First-principles data

## BaSrPb2Se4 (No. 10)
HSE06 results
remark: doubtful: it includes the strain energy of another functional's geometry
heat of formation: -1.42 eV/atom

## NbHf2Te3SSe2 (No. 8)
rVV10 results
heat of formation: -0.89 eV/atom

## Mo2Ge3 (No. 12)
N12 results
remark: doubtful: it includes the strain energy of another functional's geometry
heat of formation: -0.19 eV/atom

## Sc2PAlO6 (No. 146)
mBEEF results
remark: doubtful: it includes the strain energy of another functional's geometry
heat of formation: -3.02 eV/atom

## Mn2Al2Si (No. 164)
SCAN results
remark: doubtful: it includes the strain energy of another functional's geometry
heat of formation: -0.25 eV/atom

## B4NPAs2 (No. 115)
GGA-PBEsol results
heat of formation: -0.04 eV/atom

## Pb2CdBeSe4 (No. 156)
PET-MAD-S 1.6 (machine-learned potential) results
heat of formation: -0.54 eV/atom

## Sc6SnGeTe4 (No. 12)
SevenNet-l3i5 (machine-learned potential) results
heat of formation: -1.03 eV/atom

## PtPdAgIn (No. 47)
GGA-PBEsol results
heat of formation: -0.37 eV/atom

## LiIrF6 (R-3m)
GGA-PBEsol results
heat of formation: -1.74 eV/atom

## P2S3O2 (C2/c)
r2SCAN+D3(BJ) results
heat of formation: -0.28 eV/atom

## NbCo2Sn (No. 225)
r²SCAN results
heat of formation: -0.16 eV/atom

## ZrPd6Bi (No. 123)
LDA results
remark: doubtful: it includes the strain energy of another functional's geometry
heat of formation: -0.53 eV/atom

## NpB2C (No. 166)
PET-OMat-S (machine-learned potential) results
heat of formation: -0.34 eV/atom

## CdZn4O5 (No. 71)
MACE-MPA-0 (machine-learned potential) results
heat of formation: -1.34 eV/atom

## Mo2In2C (No. 194)
r²SCAN results
heat of formation: -0.07 eV/atom